First-principles data

Compound  Symmetry  Method  Electronic density of states N(E<sub>F</sub>) with SO coupling [per eV per atom]
LaIr2Ge  I41/amd  r²SCAN  0.33